r2SCAN predicts that In4P6N12S (Cm) has an elastic shear modulus of 58.6 GPa, a tensile modulus of 134 GPa, a transverse contraction ratio of 0.15, a calculated density of 4.52 g cm⁻³, a bulk modulus under hydrostatic loading of 60.7 GPa and an A_U of 1.6.

r2SCAN gives tetragonal AgNi12Sb3 (P4/mmm) a DOS(E_F) of 0.49 per eV per atom.

r2SCAN gives tetragonal Zn2Zr2Hf (P4/mbm) a Hf-5d N(E_F) per eV per Hf atom of 1.77, a Zr-4d N(E_F) per eV per Zr atom of 1.54 and a Zn-3d N(E_F) per eV per Zn atom of 0.038.

r2SCAN+rVV10 predicts that monoclinic SnY4TeSe2 (P2/m) has a density of states at the Fermi level with spin-orbit coupling of 0.34 per eV per atom.

r2SCAN gives tetragonal Ni6SiS2 (I4mm) a heat of formation of -0.4 eV/atom.

r2SCAN predicts that CaCu5-type Ir5Nd has a heat of formation of -0.3 eV/atom.

r2SCAN+rVV10 gives monoclinic Au2SrSb2 (P2_1/m) a real part of the dielectric function at 633 nm of 5.9 and an ε_2 at 633 nm of 16.

r2SCAN gives Ti6C5 (C2/m) a second-order elastic constant C46 of 10.4 GPa.

r2SCAN gives Ca2Rh3IrSn4 (P-4m2) a bulk modulus K of 109 GPa.

r2SCAN+rVV10 shifted to the HSE06 gap gives Tl3Tb2DySe6 (C2/m) (remark: 4f levels left out) a computed energy difference ΔE (absorption onset minus band gap) of 1.12 eV, an E_onset (direct absorption, α = 10/μm) of 3.43 eV, a direct absorption coefficient at 589 nm of 0.00 per μm and a η_max of an ideal 0.5 μm thick solar cell (direct transitions only) of 3.9 %.

r2SCAN+U predicts that PbFePuO6 (P-31c) has a net magnetic moment μ of 0.0 Bohr magnetons per atom.

r2SCAN gives tetragonal Pt2Mo (I4/mmm) an unscreened plasma energy of the conduction electrons of 7.00 eV, a smallest principal value of unscreened ħω_p of 4.92 eV, a lowest plasmon energy of 13.14 eV, a plasmonic quality factor −ε_1/ε_2 at 633 nm of 0.48, a solar absorptivity of the opaque material of 29 % and a luminous transmittance T_lum for a 10 nm thin film of 16 %.

r2SCAN predicts that tetragonal GaRh2Nb2Sb (I-42d) has a principal EFG component V_zz at the Ga site of -0.98 ×10²¹ V/m², an EFG asymmetry parameter η at the Ga site of 0.00, a magnitude of C_Q(Ga) of 4.06 MHz, a highest NQR transition frequency for Ga of 2.03 MHz, a principal EFG component V_zz at the Sb site of 1.72 ×10²¹ V/m² and an EFG asymmetry parameter η at the Sb site of 0.00.

r2SCAN predicts that orthorhombic iron trialuminide (Cmcm) has a principal EFG component V_zz at the Fe site of -1.40 ×10²¹ V/m² and an EFG asymmetry parameter η at the Fe site of 0.45.

r2SCAN+U gives tetragonal MnRa3O5 (I4/mcm) a mean Bader atomic volume of radium of 26.8 Å³, a mean Bader atomic volume of manganese of 8.8 Å³ and a mean Bader atomic volume of oxygen of 15.9 Å³.

r2SCAN gives monoclinic Pt2CoV2 (C2/m) an average net Bader charge per V atom of 1.17 e, an average net Bader charge per Co atom of 0.01 e and an average net Bader charge per Pt atom of -1.17 e.

HSE06 gives triclinic ZrCaLi2Cl8 (P-1) a computed VBM–CBM gap of 4.4 eV.

HSE06 predicts that orthorhombic Ni2SrAsN (Cmcm) has a maximum absolute local magnetic moment on Ni (atomic-sphere integration) of 1.02 μB and a maximum absolute local magnetic moment on N (atomic-sphere integration) of 0.55 μB.

r2SCAN gives hexagonal ZnTi4PN2 (P-6m2) a real part of the dielectric function at 633 nm of 2.9 and an ε_2 at 633 nm of 19.

r2SCAN+U+rVV10 gives monoclinic VPbCsBr6 (C2) a hole effective mass along [010] of 2.0 m_0, a hole effective mass at 12 degrees from the direction perpendicular to the bc plane of 4.2 m_0 and a hole effective mass at 12° from the c axis of 7.8 m_0.

r2SCAN gives the 155Gd Mössbauer spectrum of GdRuO4 (P-1) an average Mössbauer isomer shift (IS) referenced to a source in a matrix of SmPd3 of 0.53 mm/s.

r2SCAN gives Ta2VC2 (C2/m) a DOS(E_F) of 0.39 per eV per atom.

r2SCAN gives monoclinic FeV2Si2 (C2/m) a shortest Fe–Si bond length of 2.16 Å and a shortest V–Si bond length of 2.47 Å.

r2SCAN predicts that rhombohedral Co7Mn2Nb3 (R-3m) has an on-site magnetic moment m_Mn of 3.06 μB.